Task: estimate the r²SCAN on r²SCAN+rVV10 geometries result for intact adsorbed Pt(MeCp)Me3 on hydroxylated α-Al<sub>2</sub>O<sub>3</sub>(0001) surface with 15.3 bridging OH groups per nm² (coverage 0.73 per nm²).
Answer: change in vacuum level on adsorption (after minus before) 0.04 eV

Task: estimate the HSE06 on r²SCAN+rVV10 geometries result for tetragonal (P42/nmc) Hf<sub>0.5</sub>Zr<sub>0.5</sub>O<sub>2</sub>:Ba with Ba at a cation-site fraction of 3.12% and compensating V_O at an O-site fraction of 1.56% (clamped to the polar phase's (001) plane at +2% biaxial strain, in its own lowest orientation, one quasi-random Zr16Hf15BaO63 cell) (remark: not checked against measurements; the tetragonal cell is distorted, and is tetragonal only on average).
Answer: HOMO energy relative to the polar Pca2_1 film, anion-aligned -0.15 eV and lowest unoccupied level relative to that of the polar Pca21 film, aligned at the anions 0.41 eV

Q: What does r²SCAN give for Sb migration by the interstitial mechanism in Ta2AlC (P63/mmc)?
A: The m_Sb, lowest-energy state is 0 μB, the defect-induced volume change upon relaxation, lowest-energy state is 16.9 Å^3, the nearest antimony-tantalum separation in the lowest-energy state is 2.84 Å and the nearest antimony-aluminum separation in the lowest-energy state is 3.15 Å.

Q: What does r²SCAN+rVV10 give for the reaction O-SiH2(NHtBu)* + HCOOH → O-SiH2(O2CH)* + tBuNH2 (co-reactant's ligand exchange; following O-H* + SiH2(NHtBu)2 → O-SiH2(NHtBu)* + tBuNH2; the grafted Si is bonded to one O of the surface) on α-cristobalite SiO2(101) with 4.9 single silanols per nm² (1.63 nm² cell) (remark: the saddle covers only a later part of the step)?
A: The TS bond length of the new H-N bond is 1.05 Å, the TS bond length of the new Si-O bond is 2.03 Å, the saddle-point distance R(O···H) of the bond broken in the reaction is 1.71 Å and the saddle-point distance R(Si···N) of the bond broken in the reaction is 1.88 Å.

Q: What does optB88-vdW//rev-vdW-DF2 give for Al(CH3CH(CH2)CH3) adsorbed on Al-terminated D023-ZrAl3(110) (remark: the same calculation in rev-vdW-DF2 missed its lab check)?
A: The E<sub>form</sub> (ref. Al(s), CH<sub>4</sub>(g), H<sub>2</sub>(g)) is 1.88 eV.

Task: estimate the PBEsol ΔSCF on HSE06 geometries result for an O atom (bonded to 1 Si at 1.65 Å and 2 Hf at 2.09 to 2.58 Å; 3.5 Å from the defect's centre; 0.9 Å into the amorphous SiO2 from the interface) at interstitial H (charge +1; 2.0 Å into the amorphous SiO2 from the interface) in a stack of all-amorphous Hf<sub>0.5</sub>Zr<sub>0.5</sub>O<sub>2</sub>-on-SiO<sub>2</sub> stack (remark: atoms' shifts narrowly missed their lab check; one small model of the interface).
Answer: O 1s chemical shift due to final-state effects, relative to the same atom in the defect-free system 0.00 eV

Q: What does ωB97M-V/SMD//B3LYP-D4 give for the acid-hydrolytic rupture of the Si–N linkage of Si(NH<sub>2</sub>)<sub>2</sub>(OH)-NHSiH<sub>3</sub> (a molecular model of silicon nitride) by H<sub>3</sub>O⁺ in aqueous media (1 further explicit water, etchant at 1 mol/L, associative path) (remark: this method missed its lab check; probably overstates the barrier, as another protonated group would leave first; with so few waters the barrier may be far off; ωB97M-V's Si-N barriers are far below those from measured etch rates)?
A: The largest free energy barrier at 25 °C measured from the reactants or any preceding minimum is 99.8 kJ/mol and the log10 of the pseudo-first-order Eyring rate constant per bond in s⁻¹ at 25 °C and 1 mol/L etchant is -4.7.

Q: What does LAK with a full core hole on r²SCAN geometries give for an O atom (neighbours Zn at 1.96 Å (which has 4 O), In at 2.02 Å (4 O), In at 2.08 Å (5 O)) in a-In–Ga–Zn–O with cation ratio In:Ga:Zn = 2:3:1 (defect-free, quenched sample 7, 1 eV broadening, energy scale calibrated to ZnO's measured peak) (remark: not checked against measurements; a learned potential made the glass)?
A: The absolute height of the 1st of 5 peaks in the oxygen K-edge absorption spectrum is 0.94 Mb, the σ<sub>abs</sub> at O K-edge peak 2 of 5 is 0.74 Mb, the photoabsorption cross-section σ at the 3rd of 5 O K-edge peaks is 0.74 Mb, the photoabsorption cross-section σ at O K-edge peak 4 of 5 is 0.57 Mb and the photoabsorption cross-section σ at O K-edge peak 5 of 5 is 0.38 Mb.

Task: estimate the r²SCAN ΔSCF on r²SCAN+rVV10 geometries result for a Ga atom (in a molecule with no bond to the surface; bonded to 3 C) of intact adsorbed GaEt3 on clean Rh(111) (coverage 1.01 per nm²) (remark: its lab check passed, but had no case like this; its calibration, in a metal, may not carry over; at best metastable, as a reacted form is lower; a charge-transfer final state, so the main line may lie higher).
Answer: Ga 2p3/2 core-level binding energy relative to E<sub>F</sub> (calibrated against one experimental peak) 1117.11 eV

Task: estimate the HSE06 on r²SCAN geometries result for an O atom (bonded to 2 In and 2 Zn; 2.65 Å from the defect) at interstitial H (charge -1; as H on metal; nearest metals Zn at 1.7 Å, Zn at 1.8 Å, Zn at 2.4 Å, Zn at 3.0 Å and Zn at 3.3 Å) in amorphous ternary oxide containing indium and zinc in a mole ratio of 1 to 3 (remark: such values missed their lab check; a learned potential made the glass; it may ionize in a larger cell; usually not the lowest form at this charge).
Answer: NQCC C_Q for ¹⁷O -2.70 MHz

Task: estimate the r²SCAN+rVV10 on r²SCAN geometries result for (111) cleavage through a layer of substitutional Al on Cu sites in Cu (Fm-3m) (9.04 Al per nm² or 1 per 2 primitive cells of the plane, neutral cell, cut between atomic planes 2.06 Å apart) (remark: not checked against measurements).
Answer: relaxed cleavage energy (sum over both faces) 3.26 J m⁻²

Q: What does LAK ΔSCF on r²SCAN geometries give for an O atom (neighbours Ga at 1.85 Å (which has 4 O), Ga at 1.90 Å (4 O), Ga at 1.91 Å (5 O); 2.31 Å from the defect) at an O vacancy with one H 2.1 Å away (charge -1; as H on metal; the missing O was bonded to 3 Ga; the metals nearest to the vacant site are Ga at 1.5 Å, Ga at 1.7 Å, Ga at 2.5 Å, Ga at 3.5 Å and Zn at 3.5 Å) in amorphous ternary oxide containing gallium and zinc in a mole ratio of 5 to 1 (remark: not checked against measurements; a learned potential made the glass; metals trap two of the electrons; without the cell's charged background, about 0.2 eV higher per unit of positive charge)?
A: The O 1s binding energy relative to the average for oxygen in the defect-free film is -0.59 eV.

Task: estimate the r²SCAN result for zinc hopping between interstitial positions in Mo<sub>2</sub>N (I4<sub>1</sub>/amd).
Answer: Bader atomic charge of zinc in the transition-state configuration -0.45 e, Zn magnetic moment at the saddle point 0 μB, transition-state relaxation volume 20.8 Å^3, minimum Zn-Mo distance at the transition state 2.33 Å and minimum Zn-N distance at the transition state 2.89 Å

Task: estimate the r²SCAN-D4/SMD//B3LYP-D4 result for the wet-etch step in which aqueous OH⁻ cleaves SiH<sub>2</sub>(OH)-H at the Si-H bond (3 further explicit waters, etchant at 1 mol/L, associative path) (remark: this method missed its lab check).
Answer: ΔG(separated reactants → reactant complex) at 25 °C -17.8 kJ/mol, ΔG‡(TS1) vs. separated reactants (Si–O formation + H transfer, 25 °C) 37.6 kJ/mol, relative Gibbs energy of intermediate 1 (adduct, 25 °C, separated reactants = 0) 15.2 kJ/mol, ΔG‡(TS2) with respect to the separated reactants for Si–H bond scission at 25 °C 37.5 kJ/mol, Gibbs free energy change at 25 °C from the separated reactants to the second intermediate, with the bond broken and a new group bonded to the central atom 2.5 kJ/mol and ΔG(separated reactants → H-transfer TS3) at 25 °C -0.8 kJ/mol

Task: estimate the HISS result for hydrogen interstitial defect in amorphous In-Ga-Zn oxide of metal composition In:Ga:Zn = 1:1:2 (162-atom sample no. 1) (remark: a learned potential made the glass; the activation energy is too high, to judge by measurements).
Answer: long-range diffusion barrier relative to the most stable site, q = +1 1.65 eV

Task: estimate the DD-r²SCAN result for Cu<sub>Zr</sub> in monoclinic ZrO<sub>2</sub> (P2<sub>1</sub>/c) (net spin 1 μB at charge 0 and 0 μB at charge -1) (remark: the spin is unsure; a lower electronic state was found; such values missed their lab check).
Answer: Franck–Condon energy E<sub>FC</sub> in final charge state 0, from the ground-state geometry of initial charge state -1 1.30 eV, Huang–Rhys factor in charge state 0, starting from the geometry of charge state -1 33, ħΩ (charge 0, 0/-1 configuration coordinate) 35 meV, Franck–Condon energy E<sub>FC</sub> in final charge state -1, from the ground-state geometry of initial charge state 0 1.52 eV, Huang–Rhys factor in charge state -1, starting from the geometry of charge state 0 36 and ħΩ (charge -1, 0/-1 configuration coordinate) 38 meV

Q: What does HSE give for interstitial C near the SiO<sub>2</sub>/4H-SiC interfaces on both polar faces (4.5 Å into the amorphous SiO2 from interface 2, the C face, (000-1), of 4H-SiC against SiO2, bonded to 1 O + 1 Si at charge +2, bonded to 1 O + 2 Si at charge -2) (remark: one site in one model; includes a wider rearrangement of the stack; its rebonding leaves an atom further out short of a bond; involves a charge that breaks a bond of the interface's own; not converged with the cell's size; this method missed its lab check)?
A: The trap energy E<sub>T</sub> − E<sub>V</sub> for the 0/-1 transition, with E<sub>V</sub> of 4H-SiC is 3.07 eV, the ε(0/-1) relative to the conduction band minimum of 4H-SiC, measured downward is 0.06 eV, the ε(0/-1) − E<sub>VBM</sub>, a-SiO<sub>2</sub> is 5.26 eV and the CTL (0/-1) depth below the a-SiO<sub>2</sub> CBM is 2.22 eV.

Task: estimate the HSE06 on r²SCAN geometries result for a Ga atom (bonded to 4 O; to 5 O without the defect; 2.32 Å from the defect) at an O vacancy (charge +2; the missing O was bonded to 2 Ga and 1 Zn; nearest metals Ga at 2.0 Å, Ga at 2.3 Å, Ga at 2.6 Å, Zn at 2.7 Å and In at 3.4 Å) in a-In–Ga–Zn–O with cation ratio In:Ga:Zn = 1:4:1 (remark: such values missed their lab check; a learned potential made the glass; includes a lasting rearrangement of the glass).
Answer: C_Q(⁷¹Ga) 18.3 MHz

Q: What does ωB97M-V//ωB97X-D3(BJ) give for the gas-phase dissociative ionization e⁻ + NbCl5(PMe3) → NbCl5 + PMe3⁺ + 2 e⁻ (remark: not checked against measurements)?
A: The thermochemical threshold at 0 K is 9.11 eV.

Task: estimate the r²SCAN result for crystalline GaAlAs<sub>2</sub> (P-4m2) with 3.4×10²⁰ cm⁻³ of C impurities at 1.56% As-site occupancy (ordered alloy, periodic array of neutral dopants, at the undoped r2SCAN lattice, no spin-orbit coupling) (remark: not checked against measurements).
Answer: free holes per dopant 1

Task: estimate the DFT-LDA result for an anatase TiO<sub>2</sub> supercell of 12 formula units containing 4 V substituted for Ti and 1 Ti vacancy (lowest arrangement found, stress-free, space group P1, the ideal anatase cell's axes a ≤ b) (remark: the same calculation in r2SCAN+rVV10 missed its lab check; the cell is polar, so this may be a frozen ferroelectric's response).
Answer: soft-mode frequency (E ∥ a) 78 cm-1, soft-mode frequency ω<sub>s</sub> in the b direction 248 cm-1, soft-mode frequency along the c axis 356 cm-1, a-axis soft-mode contribution normalized to the a-axis ionic dielectric constant 0.27, soft-mode fraction of the ionic dielectric constant along b 0.12 and soft-mode fraction of the ionic dielectric constant along c 0.19

Q: What does r²SCAN on PBEsol geometries give for randomly distributed substitutional Sn on Si sites in NiSi (Pnma) (3.1 per 100 lattice sites, or 6% of the Si sites)?
A: The estimated relative weight of Ni states in the Fermi-level PDOS is 80 %, the estimated relative weight of Si states in the Fermi-level PDOS is 18 % and the estimated relative weight of Sn states in the Fermi-level PDOS is 2 %.

Task: estimate the LAK on r²SCAN geometries result for an O atom (bonded to 3 In and 1 Zn at 2.10 to 2.19 Å) in amorphous ternary oxide containing indium and zinc in a mole ratio of 2 to 1 (defect-free, quenched sample 3) (remark: such values missed their lab check; a learned potential made the glass).
Answer: NQCC C_Q for ¹⁷O 3.16 MHz

Q: What does HSE06 on r²SCAN+rVV10 geometries give for wurtzite AlN with Y on 8.33% of the cation sites ((0001) film at 0% biaxial strain, one quasi-random Al44Y4N48 cell, lowest unconstrained path found for polarization reversal in 48 formula units) (remark: not checked against measurements)?
A: The polarisation switching barrier is 71.7 meV per formula unit.

Q: What does HSE06 on r²SCAN+rVV10 geometries give for Ca/Zr co-substituted wurtzite AlN with cation-site fractions of 16.7% Ca and 16.7% Zr ((0001) film at +1% biaxial strain, one quasi-random Al32Ca8Zr8N48 cell, uniform polarization reversal through the layered hexagonal structure) (remark: not checked against measurements)?
A: The polarisation switching barrier is 248.9 meV per formula unit.

Task: estimate the r²SCAN result for gallium hopping between interstitial positions in WN (Pm-3m).
Answer: Bader atomic charge of gallium in the transition-state configuration -0.18 e, Ga magnetic moment at the saddle point 0 μB, transition-state relaxation volume 17.6 Å^3, minimum Ga-W distance at the transition state 2.34 Å and minimum Ga-N distance at the transition state 2.86 Å

Task: estimate the r²SCAN+rVV10 result for Se on Te's site in rhombohedral Sb2Te3 (R-3m) (on the 3a site with 6 Sb neighbours at a mean 3.17 Å).
Answer: QTAIM charge of the Se atom with the defect in the 0 charge state -0.74 e

Q: What does a mean-field microkinetic model on optB88-vdW//rev-vdW-DF2 (worse than guessing on published processes) give for thermal ALD of TiSi2 on Si/Ti-terminated C54-TiSi2(131) (axes a < b < c) from Ti(N(CH3)2)3Cp, then SiH3CH3 (doses: 10 Pa for 2 s then 100 Pa for 10 s, with 5 s purges) (remark: this model missed its lab check; the precursor already loosens a ligand as it lands; the model has no sink for the precursor's carbon, so any that stays limits growth; saturation is unsure, as dense layers rebuild the surface; no growth of TiSi2, with solid C favoured; that may be false, as this functional puts deposition too far uphill)?
A: The net GPC (Si, 400 °C) is 0.00 atoms/nm² and the net GPC (Ti, 400 °C) is 0.00 atoms/nm².

Q: What does ωB97M-V with measured sublimation enthalpies and rev-vdW-DF2's formation energy of the solid give for the reaction Mo(N(CH3)2)4(g) + 6 SiH2I2(g) → MoSi2(s) + 4 SiHI3(g) + 4 CH3NCH2(g) + 6 H2(g) (remark: this method missed its lab check)?
A: The ΔH<sub>r</sub> at 298 K is 0.22 eV.

Task: estimate the PBEsol on HSE06 geometries result for B on Si's site next to Te on Si's site in diamond cubic Si (Fd-3m) (charge 0, spin 1/2, about Cs symmetry, nucleus: Si with 4 Si at 2.36 Å, 8.13 Å from the atom with the most spin) (remark: the cell is far too small for this state; sensitive to the k-mesh; the isotropic part lacks core polarization).
Answer: Fermi-contact hyperfine coupling a for silicon-29 -19.1 MHz and ²⁹Si anisotropic hyperfine parameter b (with A∥ = a + 2b) -0.19 MHz

Q: What does r²SCAN on r²SCAN+rVV10 geometries give for the reaction W-O + HBr → W-Br + H-O of one molecule with one W-O bond in WO<sub>3</sub> in the amorphous state (at one 1.91 Å bond picked as typical, with the attacked W bonded to 5 O, and the leaving O to 2 W at an angle of 108° to the bond) (remark: the same calculation in r2SCAN+rVV10 missed its lab check on reaction energies; a learned potential made the glass; its cells are open ones, with large voids; the search is unsure in glasses with a metal; the attacked bond doesn't fully break)?
A: The energy of reaction from the separated gas molecule and glass, negative when energetically favored is -0.16 eV.

Task: estimate the HSE result for the Ga<sub>Si</sub>-Mg<sub>Si</sub> complex in 4H-SiC (4H polytype, charge -1, spin 1, on the hexagonal site of Si and the quasi-cubic site of Si, about C1 symmetry, nucleus: Si with 4 C at 1.81 to 1.89 Å, 1.81 Å from the atom with the most spin) (remark: the ground state is unsure; the isotropic part lacks core polarization).
Answer: smallest-magnitude principal value of the ²⁹Si hyperfine tensor 15.8 MHz, ²⁹Si hyperfine parameter A<sub>2</sub> (principal values ordered by magnitude) 16.6 MHz and silicon-29 hyperfine interaction along the principal axis of strongest coupling 17.4 MHz